compound  space group  theory  remark  excess enthalpy over a mechanical mixture of P$\bar{1}$ Y$_4$Zr$_3$O$_{12}$ and P$\bar{1}$ Y$_4$Hf$_3$O$_{12}$ [meV atom⁻¹]
Y4Hf2ZrO12  P1  r²SCAN-L  doubtful: it includes the strain energy of another functional's geometry  -1.588